When the adsorbed product of the step O-AlMe2* + H2O → O-AlMe(OH)* + CH4 (earlier: AlMe3 monomer binds at O-H and loses Me as CH4) on a-HfO2 (6.7 OH/nm²) (adsorbed at a surface density of 0.84 × 10¹⁴ per cm²) is calculated with r2SCAN on r2SCAN+rVV10 geometries (remark: one small patch, and a learned potential made the glass; the product may have lower forms), the adsorbate-induced vacuum level shift relative to the adsorbate-free surface is 0.22 eV. When reacted Cl2 (split into 2 × Cl (on Ge)) on Ge(100)-(2×1), with one H on each dimer atom (coverage 0.78 per nm²) is calculated with r2SCAN on r2SCAN+rVV10 geometries (remark: other products may be lower), the adsorbate-induced vacuum level shift relative to the adsorbate-free surface is 0.49 eV.